HSEsol predicts that a two-dimensional crystal of ScSbSeTe2 (No. 160) (1L) (remark: doubtful) has an electron affinity χ of 3.23 eV. r2SCAN predicts that Hf substituting for Zr (site 1 of 3) in Zr5TiN6 (Pmmm) (1 in 10) has a unit-cell parameter a of 3.205 Å, a b of 4.535 Å, a c-axis lattice parameter of 9.617 Å, an average nearest-neighbor distance at the 6-coordinate dopant site of 2.225 Å and a relative change in volume per atom of -0.420 %. HSE06 gives substitutional Zr on the Hf site in hafnium oxide (HfO2) (No. 137) (1 out of 8) a theoretical largest gap near E_F of 6.182 eV and a theoretical HOMO-LUMO gap of 6.182 eV. In experiments on undoped HfO2 (amorphous), the band gap is 5.7 eV (electron energy loss spectroscopy). PBE+D3 predicts that neutral Ga on the Al site in ZnAlGaSe4 (No. 82) (35-atom supercell, elemental reference states) (remark: doubtful: it includes the strain energy of another functional's geometry) has a defect formation enthalpy ΔH_f of 0.59 eV. PBE predicts that the (001) facet of baddeleyite titanium dioxide (4.9 Å thick film) has an electron affinity χ of 4.72 eV. In experiments on TiO2 (rutile, P42/mnm), the electron affinity is 4 eV (single crystal, derived from Au barrier height, assuming effective mass 9 m0, Au Schottky barrier). PBEsol predicts that a neutral Si vacancy in Sc4Ir7Si6 (Im-3m) (34-atom cell, from the pure elements) has a defect formation enthalpy ΔH_f of 3.86 eV. PBEsol gives substitutional In on the Zn site in a sheet of zinc thiogallate (ZnGa2S4) (1 out of 4) (remark: doubtful) a substitutional energy of 0.73 eV. r2SCAN gives the (010) surface of GeSiO4 (P21/c) (8.7 Å film) (remark: doubtful: it includes the strain energy of another functional's geometry) a surface energy γ of 1.27 J/m^2.